Computed values

Cr1 N3 Nb1 V1 (space group I4mm) (in the unit cell of CrTiNbN3) was studied in DFT-PBEsol (remark: doubtful), where its avg. NN distance rNN equals 2.018 Å and its ⟨d⟩ from the V site to its 6 NNs equals 2.118 Å. Ba1 Ge2 Se4 Sr1 (space group P2/m) (in the unit cell of BaSrSn2Se4) was studied in DFT-r2SCAN, where its avg. NN distance rNN equals 3.065 Å and its ⟨d⟩ from the Ge site to its 6 NNs equals 3.025 Å. Br1 H1 I1 La1 (space group P3m1) (in the unit cell of LuHBrI) was studied in r2SCAN+D3(BJ), where its avg. NN distance rNN equals 2.638 Å and its ⟨d⟩ from the La site to its 3 NNs equals 2.206 Å. Within DFT-r2SCAN, Sc4AlInSi4 (space group P4/m) (+4.5% shear strain between [110] and [001]) is found to have an avg. NN distance rNN of 2.563 Å, a shortest center-to-vertex distance in the Al coordination polyhedron of 2.578 Å and a longest Al bond length in the first coordination shell of 2.579 Å.